Computed values

1. FeGa (Pm-3m): RPA@PBEsol (remark: doubtful: it includes the strain energy of another functional's geometry) E<sub>f</sub> -0.07 eV per atom
2. hexagonal Li<sub>3</sub>Sb, +3.6% biaxial strain parallel to (0001): GGA-PBEsol static k value 13.7